Calculated properties

TaSb3O8 [P1] was studied in HSE06 hybrid DFT, where its calculated lowest direct bandgap equals 3.27 eV, its calculated E_gap with SO coupling equals 3.26 eV and its calculated minimum direct band gap with spin-orbit coupling equals 3.26 eV.

Within r2SCAN meta-GGA, the 119Sn Mössbauer spectrum of SnTi3N2 [P63/mmc] is found to have a Sn isomer shift relative to CaSnO3 or SnO2 of 1.96 mm/s, a Sn quadrupole splitting of 2.23 mm/s, a tin electric field gradient (Vzz) of -26.9 ×10²¹ V/m² and an EFG asymmetry parameter η at the Sn site of 0.00.

Bi2CuSe4O12 [P21/c] was studied in r2SCAN meta-GGA, where its cell volume per atom equals 15.6 A^3/atom.

Ir2Rh3Ca2B4 [Fmmm] was studied in r2SCAN meta-GGA, where its calcium electric field gradient (Vzz) equals -2.99 ×10²¹ V/m², its EFG asymmetry parameter η at the Ca site equals 0.94, its magnitude of e²qQ/h at the Ca site equals 2.95 MHz, its highest-frequency Ca NQR line equals 0.572 MHz, its boron electric field gradient (Vzz) equals 1.02 ×10²¹ V/m² and its EFG asymmetry parameter η at the B site equals 0.62.

Pd2NbTi [P4/mmm] was studied in r2SCAN meta-GGA, where its ρ × λ (worst axis) equals 13.0 ×10⁻¹⁶ Ω m².

Within r2SCAN+U, MnCoMgF6 [P-31c] is found to have a μ_0M_s of 0.22 T.

Within r2SCAN meta-GGA, TaNiRhIr [Pmmm] is found to have a stiffness coefficient c44 of 190 GPa, a stiffness coefficient c55 of 188 GPa and a stiffness coefficient c66 of 176 GPa.

ScY5Se6 [C2/m] was studied in r2SCAN meta-GGA, where its ρ × λ (worst axis) equals 12.7 ×10⁻¹⁶ Ω m².